## the reaction cyclo[C(CHCH2)CHCHCHCH]* → cyclo[C(CCH2)CHCHCHCH]* + H* on Ni-terminated δ-Ni2Si(100) (axes b < a < c) precovered with 15.3 Si per nm², 1.05 nm² cell
RPBE//rev-vdW-DF2 results
remark: the surface itself rearranges; the barrier may be too high, as the path starts above the reactants' lowest state
reverse activation barrier from the separately adsorbed products: 1.33 eV

## zinc blende indium monophosphide in F-43m, Bi(In) center, charge 0, atom: P with 3 In at 2.54 to 2.55 Å and 1 Bi at 2.75 Å, 2.7 Å from the defect
PBEsol ΔSCF on r²SCAN geometries results
remark: such values missed their lab check, which had only other elements; one k-point can split like atoms by about 0.3 eV
core-level P 2p binding-energy shift (relative to the perfect crystal): -0.24 eV